Calculated properties

PET-MAD-S 1.6 (machine-learned potential) gives Nb3Au (Pm-3n) a formation energy per atom of -0.12 eV/atom.

PBE+D3(BJ) predicts that hexagonal Mo$_3$WS$_8$ (P$\bar{6}$m2) has a formation energy per atom of -0.99 eV/atom.

LAK predicts that tetragonal cuprous fluoride (I4/mmm) (remark: doubtful: it includes the strain energy of another functional's geometry) has a formation energy per atom of -1.27 eV/atom.

rSCAN gives rhombohedral Ru$_5$Ir (R32) (remark: doubtful: it includes the strain energy of another functional's geometry) a formation energy per atom of -0.04 eV/atom.

SCAN predicts that hexagonal iron palladium (P6$_3$/mmc) (remark: doubtful: it includes the strain energy of another functional's geometry) has a formation energy per atom of -0.07 eV/atom.

PET-OMat-S (machine-learned potential) predicts that trigonal Ta$_3$Mo$_3$Al$_2$C$_4$ (P3m1) has a formation energy per atom of -0.42 eV/atom.

PBE gives rhombohedral Hg$_5$Se$_2$Te$_3$ (R3m) a formation energy per atom of -0.24 eV/atom.

PET-OMAD-S (machine-learned potential) predicts that tetragonal PtCdSeTe (P4/mmm) has a formation energy per atom of -0.16 eV/atom.